formula, symmetry, system, theory, remark, result
Li₂SnI₄, "P1̄, #2", ordered variant in P1̄, DFT (PBEsol), doubtful, hole conductivity effective mass (directional harmonic mean) 0.782 m_e
orthorhombic AgCNS, Pnnm, "+3% biaxial strain in the (001) plane, other dimensions held", DFT (PBEsol), -, hole conductivity effective mass (directional harmonic mean) 0.782 m_e; energy difference ΔE with respect to the unstrained lattice 2.182 meV atom⁻¹; mean in-plane stress (negative in compression) 0.622 GPa
Hf₂SnS₂Se₄, "P3m1, #156", -, OFR2, -, hole conductivity effective mass (directional harmonic mean) 0.285 m_e
LaInZnTe₃, "Cmcm, #63", -, BEEF-vdW, -, hole conductivity effective mass (directional harmonic mean) 0.454 m_e
MgZnPbCrO6, R3, -, r²SCAN+rVV10, -, hole conductivity effective mass (directional harmonic mean) 1.229 m_e
CH₄N₂O, "P2₁2₁2, #18", -, vdW-DF-cx, -, hole conductivity effective mass (directional harmonic mean) 2.946 m_e
C₄H₁₀N₄O₂, "P2₁/c, #14", -, r²SCAN+D3(BJ), doubtful, hole conductivity effective mass (directional harmonic mean) 5.311 m_e
In₂Ga₃Al₃Sb₈, "P3m1, #156", -, r2SCAN meta-GGA, doubtful: the gap is so narrow that the bands may be inverted, hole conductivity effective mass (directional harmonic mean) 0.104 m_e
TaSbO₅, "Pmc2₁, #26", -, r2SCAN meta-GGA, -, hole conductivity effective mass (directional harmonic mean) 2.140 m_e
Cu₂MnSiS₃Se, "Cm, #8", -, DFT (PBEsol), -, hole conductivity effective mass (directional harmonic mean) 0.442 m_e; G_H 26.88 GPa; VRH-averaged elastic modulus E 72.81 GPa; highest spin magnetic moment among all atomic sites 4.017 Bohr magnetons; Voigt-Reuss-Hill Poisson ratio ν_VRH 0.354; polycrystalline longitudinal elastic wave velocity v_l 5.273 km/s
lead metasilicate, "Pmmn, #59", -, rev-vdW-DF2, doubtful, hole conductivity effective mass (directional harmonic mean) 1.698 m_e
C16H28CuN2O2, C2/c, "-2.25% biaxial strain in the (100) plane, other dimensions held", r²SCAN+D3(BJ), doubtful, hole conductivity effective mass (directional harmonic mean) 5.585 m_e
LiAgNaTaTe4, P222, -, DFT (PBEsol), doubtful, hole conductivity effective mass (directional harmonic mean) 0.831 m_e
C₁₀H₁₀Au₂Cl₂N₂S₂, "P1̄, #2", -, r²SCAN+rVV10, -, hole conductivity effective mass (directional harmonic mean) 4.662 m_e
GaAl₇P₂As₆, "Pm, #6", -, TASK, -, hole conductivity effective mass (directional harmonic mean) 0.315 m_e
ScAl₃BN₅, "R3m, #160", -, TASK, -, hole conductivity effective mass (directional harmonic mean) 0.680 m_e